Simulation summary

Sr2Cr2F10·H2O [Cmce] | r²SCAN+U (on a learned potential's structures, which DFT didn't relax again where its forces were small, with any size correction from that potential's own relaxations) (remark: here with no correction for the supercell's size) | E_m(V_F) along the lowest-barrier path 0.734 eV